DFT results

1. Ca₃AsF₃ (P2₁/m, #11): r2SCAN+D3(BJ)-ATM (remark: without LO-TO splitting) highest phonon wavenumber at q = 0 (without LO–TO splitting) 473 cm-1
2. Ti₃HfCN₃ (I4mm, #107): DFT-PBEsol (remark: without LO-TO splitting) highest phonon wavenumber at q = 0 (without LO–TO splitting) 676 cm-1
3. W₃VCN (Imm2, #44): PET-MAD-S 1.6 (machine-learned potential) (remark: without LO-TO splitting) highest phonon wavenumber at q = 0 (without LO–TO splitting) 729 cm-1
4. CsTlIn2Br4 (P2/m), on the lattice of CsTlIn2I4: DFT-PBEsol (remark: without LO-TO splitting) highest phonon wavenumber at q = 0 (without LO–TO splitting) 81 cm-1
5. GeHfN₂O (Cm, #8): DFT (r2SCAN) (remark: without LO-TO splitting) highest phonon wavenumber at q = 0 (without LO–TO splitting) 921 cm-1
6. MgLaY (I4mm), +1.12% shear strain between [110] and [001]: PET-MAD-S 1.6 (machine-learned potential) (remark: without LO-TO splitting) highest phonon wavenumber at q = 0 (without LO–TO splitting) 213 cm-1
7. MgSnO3 (P21/m), +1.5% biaxial strain in the (001) plane: MACE-MPA-0+D3(BJ) (machine-learned potential) (remark: without LO-TO splitting) highest phonon wavenumber at q = 0 (without LO–TO splitting) 696 cm-1
8. MgYZn2Al (I-4m2): hybrid DFT (HSE06) (remark: without LO-TO splitting) highest phonon wavenumber at q = 0 (without LO–TO splitting) 291 cm-1
9. Sr2ZrAlO6 (Fm-3m): MACE-MPA-0 (machine-learned potential) (remark: without LO-TO splitting) highest phonon wavenumber at q = 0 (without LO–TO splitting) 722 cm-1
10. Ta₃Ir₅ (Amm2, #38): DFT (r2SCAN) (remark: without LO-TO splitting) highest phonon wavenumber at q = 0 (without LO–TO splitting) 212 cm-1
11. PdAu₃Zn₄ (P4/mmm, #123): DFT (r2SCAN) (remark: without LO-TO splitting) highest phonon wavenumber at q = 0 (without LO–TO splitting) 177 cm-1
12. dinickel boride (P6₃/mmc, #194): DFT (r2SCAN) (remark: without LO-TO splitting) highest phonon wavenumber at q = 0 (without LO–TO splitting) 668 cm-1
13. Mg₄ZnS₅ (R3m, #160), constrained to the Mg₄ZnSe₅ lattice: DFT-PBEsol (remark: without LO-TO splitting) highest phonon wavenumber at q = 0 (without LO–TO splitting) 347 cm-1
14. Mg₂Cd₃S₃Se₂ (R3m, #160), +1.5% isotropic strain within the (0001) plane: DFT-PBEsol (remark: without LO-TO splitting) highest phonon wavenumber at q = 0 (without LO–TO splitting) 349 cm-1
15. Hg2GeSiBi4 (I-4): DFT (r2SCAN) (remark: without LO-TO splitting) highest phonon wavenumber at q = 0 (without LO–TO splitting) 277 cm-1
16. TiAgAl₅ (P4/mmm, #123): DFT-PBEsol (remark: without LO-TO splitting) highest phonon wavenumber at q = 0 (without LO–TO splitting) 328 cm-1
17. GeIBr2 (C2/m): HSE06+D3 (remark: without LO-TO splitting) highest phonon wavenumber at q = 0 (without LO–TO splitting) 320 cm-1
18. SrCaPd₂Ga₂ (P-3m1, #164), constrained to the SrCaAu₂Ga₂ lattice: DFT (r2SCAN) (remark: without LO-TO splitting) highest phonon wavenumber at q = 0 (without LO–TO splitting) 205 cm-1
19. Cd₃ZnTe₄ (I-42m, #121): hybrid DFT (HSE06) (remark: without LO-TO splitting) highest phonon wavenumber at q = 0 (without LO–TO splitting) 167 cm-1
20. GaTaO4 (F-43m): DFT (r2SCAN) (remark: without LO-TO splitting) highest phonon wavenumber at q = 0 (without LO–TO splitting) 1058 cm-1
21. NaGeAs (P6₃mc, #186): PET-OMat-S (machine-learned potential) (remark: without LO-TO splitting) highest phonon wavenumber at q = 0 (without LO–TO splitting) 261 cm-1
22. Rb₂GaF₅ (P4/mmm, #123): HISS (remark: without LO-TO splitting) highest phonon wavenumber at q = 0 (without LO–TO splitting) 532 cm-1
23. SrSnSeO₆ (P312, #149), constrained to the SrSnTeO₆ lattice: PBE0-1/3 (remark: without LO-TO splitting) highest phonon wavenumber at q = 0 (without LO–TO splitting) 698 cm-1
24. WPtNi₂ (I-4m2, #119): MACE-MPA-0 (machine-learned potential) (remark: without LO-TO splitting) highest phonon wavenumber at q = 0 (without LO–TO splitting) 234 cm-1